Computed values

Within PBEsol, ZrCuAl5 (P4/mmm) (remark: without LO-TO splitting) is found to have a highest optical phonon frequency at Γ of 339 cm⁻¹.
monoclinic CdV<sub>2</sub>O<sub>6</sub> (#12) was studied in PBEsol (remark: without LO-TO splitting), where its highest optical phonon frequency at Γ equals 978 cm⁻¹.
rhombohedral ordered Si<sub>0.5</sub>Ge<sub>0.1</sub>Sn<sub>0.4</sub> (#160) (at 1 GPa) was studied in PBEsol (remark: without LO-TO splitting), where its highest optical phonon frequency at Γ equals 458 cm⁻¹.
trigonal Sn<sub>4</sub>TiS<sub>4</sub>Se<sub>6</sub> (#156) was studied in CHGNet 0.3.0+D3(BJ) (machine-learned potential) (remark: without LO-TO splitting), where its highest optical phonon frequency at Γ equals 291 cm⁻¹.